compound & symmetry & case & theory & Np↑ − Np↓ in the atom's PAW sphere [electrons] \\
\hline
alpha-quartz SiO2 & P3221 & C on Si's site next to C on Si's site, charge +1, spin 1/2, about C1 symmetry, nucleus: O with 2 Si at 1.60 to 1.61 Å, 2.6 Å from the atom with the most spin & DFT-HSE06 & 0.013 \\